| Formula | Space group | System | Method | Remark | Result |
|---|---|---|---|---|---|
| IGZO | P2/m | P replacing O, Ga and Zn ordered in rows, charge +2, spin 1/2, on the O site with 2 Ga and 2 Zn at a mean 2.03 Å, about C1 symmetry, nucleus: In with 6 O at 2.06 to 2.38 Å, 3.06 Å from the atom with the most spin | DD-PBE0 on HSE06 geometries | this charge is never the stable one | NQCC of ¹¹⁵In 211 MHz; Voronoi spin population of the atom 0.006 electrons |
| Si(100)-(2×1) slab fully Cl-capped at the dimers, one Cl per dimer atom | - | etch step (*Si)2(*SiCl)Si• + SF4(g) → (*Si)2(*SiCl)SiF + SF3(g) (the dangling bond taking F from SF4), 1.18 nm² supercell | transition-state theory on HSE06-D3(BJ)//r²SCAN+rVV10 | this method missed its lab check on barriers; semilocal DFT tends to lower or remove radicals' barriers | log10 r (r in s⁻¹ per free site) from the gas phase at 1 Torr, 25 °C 1.0; log10 r (r in s⁻¹ per free site) from the gas phase at 1 Torr, 250 °C 1.5; log10 r (r in s⁻¹ per free site) from the gas phase at 1 Torr, 600 °C 1.9; log10 of the first-order rate constant in s⁻¹ for reaction of the adsorbed reactant at 25 °C 10.1; log10 of the first-order rate constant in s⁻¹ for reaction of the adsorbed reactant at 250 °C 11.7 |